SrSnTeO6 in P312 by r²SCAN -> elastic modulus c<sub>11</sub> 229 GPa, elastic modulus c<sub>12</sub> 109 GPa, elastic modulus c<sub>13</sub> 52.9 GPa, elastic modulus c<sub>33</sub> 104 GPa, elastic modulus c<sub>44</sub> 41.3 GPa, elastic modulus c<sub>15</sub> -14.8 GPa
Sr<sub>2</sub>Ag<sub>2</sub>Al in Fdd2, No. 43 by r²SCAN -> formation enthalpy -0.28 eV atom⁻¹
Rh<sub>2</sub>ZnGa in Pmma, No. 51 by r²SCAN -> unscreened plasma energy of the conduction electrons 5.66 eV, unscreened plasma energy (minimum over polarisation directions) 5.46 eV, energy of the lowest plasmon mode 19.05 eV, α<sub>s</sub> (opaque sample) 43 %, visible transmittance T<sub>vis</sub> at a film thickness of 10 nm 26 %, energy width ΔE of the hyperbolic window 0.00 eV
CsGaSnTe3 in Cmcm by r2SCAN+rVV10 -> cesium electric field gradient (V<sub>zz</sub>) 3.31 ×10²¹ V/m², EFG asymmetry (Cs) 0.17, Cs quadrupolar coupling constant C<sub>Q</sub> (absolute value) 0.274 MHz, highest zero-field quadrupole resonance frequency of the Cs nuclei 0.059 MHz, gallium electric field gradient (V<sub>zz</sub>) -5.28 ×10²¹ V/m², EFG asymmetry (Ga) 0.40
Ca<sub>2</sub>TiVO<sub>6</sub> in P2<sub>1</sub>/c, No. 14 by HSE -> calculated smallest direct gap 2.18 eV
Mo3Se4 in R-3 by r²SCAN -> electronic density of states at the Fermi level N(E<sub>F</sub>) 0.50 per eV per atom
YbMnF7 in P21 by r2SCAN+U -> m<sub>e</sub>*[010] 33 mₑ
CsHg<sub>2</sub>VCl<sub>8</sub> in P-1, No. 2 by r2SCAN+rVV10 -> effective hole mass 12° away from the [110] direction 17 mₑ, effective hole mass 11° away from the [1−10] direction 19 mₑ